First-principles data

We ran r²SCAN on monoclinic Sr₂AuRhO₆ (space group #12) and found that its ΔE to next VB (same spin) is 0.25 eV.
We ran r2SCAN+U on trigonal InCrWO₆ (space group #163) and found that its ΔE to next VB (same spin) is 0.02 eV.